diamond (001) with a Ti2AlN overlayer
functional: r2SCAN with HSE06 band edges
remark: this method failed its lab check
n-type Schottky barrier height: 3.84 eV
p-type Schottky barrier height: 1.46 eV

Si (110) with an IrSi overlayer, with In segregation
functional: r2SCAN with HSE06 band edges
remark: this method failed its lab check
n-type Schottky barrier height: 0.67 eV
p-type Schottky barrier height: 0.45 eV

Pm-3m YbHg(100) on I41/a SrMoO4(001)
functional: r2SCAN+rVV10 with HSE06 band edges
remark: this method failed a lab check: a barrier's change between two metals on one substrate
n-type Schottky barrier height: 0.43 eV
p-type Schottky barrier height: 4.76 eV

Ag(001) on TiO2-ended SrTiO3(001) (cubic perovskite structure)
functional: r2SCAN+rVV10 with HSE06 band edges
n-type Schottky barrier height: 0.21 eV

GaN (0001) with an AuPb2 overlayer
functional: r2SCAN with HSE06 band edges
remark: this method failed its lab check
n-type Schottky barrier height: 0.60 eV
p-type Schottky barrier height: 2.55 eV

monolayer phosphorene contacted by Sb (01-12)
functional: r2SCAN+rVV10 with HSE06 band edges
remark: this method failed a lab check: a barrier's change between two contacts, against spectra
n-type Schottky barrier height: 0.51 eV
p-type Schottky barrier height: 1.007 eV

monolayer TiS3 on VSe2
functional: r2SCAN+rVV10 with HSE06 band edges
remark: this method failed a lab check: a barrier's change between two contacts, against spectra
n-type Schottky barrier height: 0.504 eV
p-type Schottky barrier height: 0.612 eV

C2/m TaSb2(10-1) on Cmce Ba5Sb4(001)
functional: r2SCAN+rVV10 with HSE06 band edges
remark: this method failed a lab check: a barrier's change between two metals on one substrate
n-type Schottky barrier height: 0.69 eV
p-type Schottky barrier height: 0.03 eV

ZnTe (001) with a Ti3Ga overlayer
functional: r2SCAN with HSE06 band edges
remark: this method failed its lab check
n-type Schottky barrier height: 1.32 eV
p-type Schottky barrier height: 0.64 eV

monolayer MoTe2 contacted by Sb (0001)
functional: r2SCAN+rVV10 with HSE06 band edges
remark: this method failed a lab check: a barrier's change between two contacts, against spectra
n-type Schottky barrier height: 0.341 eV
p-type Schottky barrier height: 1.034 eV

ZnO (0001) with a Ni5Ga3 overlayer
functional: r2SCAN with HSE06 band edges
remark: this method failed its lab check
n-type Schottky barrier height: 0.69 eV
p-type Schottky barrier height: 1.81 eV

β-Ga2O3 (100) with a VRh overlayer
functional: r2SCAN with HSE06 band edges
remark: this method failed its lab check
n-type Schottky barrier height: 0.44 eV
p-type Schottky barrier height: 3.75 eV

YSi2 (103) (I4_1/amd) deposited on Sn2S3 (001) (Pnma)
functional: r2SCAN+rVV10 with HSE06 band edges
remark: this method failed a lab check: a barrier's change between two metals on one substrate
n-type Schottky barrier height: 0.23 eV
p-type Schottky barrier height: 1.00 eV

P-6m2 TaN(11-20) on C2/c Nb2O5(100)
functional: r2SCAN+rVV10 with HSE06 band edges
remark: this method failed a lab check: a barrier's change between two metals on one substrate
n-type Schottky barrier height: 0.28 eV
p-type Schottky barrier height: 3.83 eV

Si (111) with a La5Si3 overlayer, with Pt segregation
functional: r2SCAN with HSE06 band edges
remark: this method failed its lab check
n-type Schottky barrier height: 0.43 eV
p-type Schottky barrier height: 0.69 eV

GaAs (001) with a Nb5Si3 overlayer
functional: r2SCAN with HSE06 band edges
remark: this method failed its lab check
n-type Schottky barrier height: 0.17 eV
p-type Schottky barrier height: 1.06 eV